First-principles data

Formula & System & Method & Remark & CBM depth below vacuum [eV] \\
\hline
SnMgO$_{2}$ & nanosheet, uniaxial strain ε$_{xx}$ = +1.5%, x ∥ shortest lattice vector & DFT-PBE & doubtful & 1.28 \\